| Crystal | System | Functional | Remark | Result |
|---|---|---|---|---|
| substrate-free ZrO₂ film with a thickness of 8 cation layers, cut parallel to the (111) plane of the polar Pca21 crystal | spontaneous polarization along c, positive termination takes up 1 OH⁻ and negative termination 1 H⁺, both per 46 Å² | r²SCAN on r²SCAN+rVV10 geometries | not checked against measurements | γ_surf (mean of both faces, relative to the crystal and free H2O at 0 K) 0.96 J m-2; formation energy relative to monoclinic P21/c bulk and gas-phase H₂O at 0 K 221.9 meV per cation; parent bulk phase energy with the monoclinic (P21/c) bulk set to zero 50.0 meV per cation; formation energy per pair of surface charges from the clean film and H₂O (negative when energetically favoured) -2.676 eV |
| substrate-free Hf₀.₅Zr₀.₅O₂ film with a thickness of 6 cation layers, cut parallel to the (001) plane of the polar Pca21 crystal | polarization along c, alternating Hf and Zr planes, 1 F⁻ adsorbed on the positive surface and as many O replaced by F on the negative surface per 26 Å² cell | r²SCAN on r²SCAN+rVV10 geometries | not checked against measurements | γ_surf (mean of both faces, relative to the crystal and free HF and H2O at 0 K) 1.06 J m-2; energy with respect to the bulk monoclinic (P21/c) phase and isolated HF and H₂O molecules at 0 K 346.3 meV per cation; parent bulk phase energy with the monoclinic (P21/c) bulk set to zero 55.3 meV per cation; vacuum level difference between the polar faces (positive minus negative) -0.94 eV |
| isolated slab with 12 metal-atom layers built from bulk P42/nmc HfO₂ in the (100) orientation | pristine surface, indexed using lattice parameters 3.6, 3.6 and 5.2 Å | LDA on r²SCAN+rVV10 geometries | not checked against measurements; it may have no barrier to the lower form; only metastable | γ_surf (mean of both faces) 1.74 J m-2; energy difference E − E_m (m: bulk monoclinic P21/c phase) 446.5 meV per cation; absolute difference in E_vac between the top and bottom surfaces 0.90 eV |